Calculated properties

BiCu4O4 (C2/m) / r2SCAN+rVV10 / total magnetic moment per atom: 0.0 μB per atom
CuCo3O4 (I4/mmm) / r2SCAN+U / total magnetic moment per atom: 0.0 μB per atom
BaPtCd (F-43m) / r2SCAN+rVV10 / total magnetic moment per atom: 0.0 μB per atom
Hg3Sb2Se3 (R3m) / r2SCAN+D4 / total magnetic moment per atom: 0.0 μB per atom